DFT results

At the HISS level, a threefold-coordinated Si atom with one dangling bond and three N neighbours, near the interface between Si3N4 and the polar faces of Al0.25Ga0.75N (5.1 Å into the amorphous Si3N4 from interface 2, the N face, (000-1), of Al0.25Ga0.75N against Si3N4, total charge 0, reaction: Si-H + H′2 → Si-H′ + HH′) (remark: one path at one site in one model; the products have a lower arrangement; not checked against measurements) shows an E_final − [E(isolated neutral passivated site) + E(H2, gas)] of 2.20 eV.
According to PBE0-D3(BJ)//ωB97X-D3(BJ), the dipolar dissociation (DD) channel e⁻ + PCl5 → Cl⁻ + [PCl4]⁺ + e⁻ (gas phase) (remark: not checked against measurements) has a thermodynamic energy threshold E_thr at 0 K of 5.75 eV.
At the r2SCAN+rVV10 level, the sulfur vacancy (V_S) close to the interface of single-layer MoS2 with h-BN (1.5 Å deep in single-layer MoS2 (interface 2), Mo-coordinated site, CN = 3) (remark: one site in one model; one charge is only metastable; not converged with the cell's size; a broken-symmetry spin state; the same calculation in HSE06 missed its lab check) shows a trap level Et(-1/-2) measured from EV of the MoS2 monolayer of 2.04 eV.
According to r²SCAN, a Ge dangling bond (backed by three Ge) with added Cl near the interface of Al2O3 on Ge(001) (0.5 Å into the Ge from interface 2, the lower (001) face of Ge against Al2O3) (remark: one site in one model; the site was built around H, so may be tight; a lower structure may be missing; not checked against measurements) has an Eb(Cl) at constant q = 0 (vs. free Cl atom, Eb > 0 means bound) of 2.74 eV, a binding energy referenced to a single Cl atom in vacuum (p-type limit with EF at the Ge VBM, positive for exothermic binding) of 2.61 eV, a binding energy relative to an isolated Cl atom with the Fermi level at Ge midgap (positive = bound) of 2.48 eV and a binding energy relative to an isolated Cl atom with the Fermi level at the Ge conduction band minimum (positive = bound) of 2.35 eV.
According to ωB97X-D3(BJ), gaseous SiOF(OH) (name: fluoro(hydroxo)oxosilicon) has a Hirshfeld partial charge on silicon of 0.70 e, a Hirshfeld charge on the terminal O atom bonded to the central Si of -0.48 e, a Hirshfeld partial charge on fluorine of -0.16 e and a Hirshfeld charge of the hydroxo ligand of -0.07 e.
According to r2SCAN+rVV10, polar orthorhombic (Pca21) Hf0.5Zr0.5O2 with Ge on 9.38% of the cation sites (stress-free cell, one SQS of composition Zr15Hf14Ge3O64, uniform +P to -P reversal, polar ↔ spacer layers) (remark: not checked against measurements; the band's highest image may be no saddle; another path to the same state is lower) has a polarization switching barrier of 37.8 meV per formula unit.
At the RPBE//r2SCAN+rVV10 level, the removal of one surface atom as Cu(g) on Cu(110) + 5.6 I/nm² (adsorbed on the bare surface) (0.72 nm^2 surface supercell) (remark: not checked against measurements; an upper bound) shows an energy cost of removal at the easiest site found, with any ligands abstracted from the surface of 2.98 eV.
According to RPBE//rev-vdW-DF2, NH(a) + O(a) → OH(a) + N(a) on Mo(110) has an activation barrier with respect to the separately adsorbed reactants of 1.63 eV.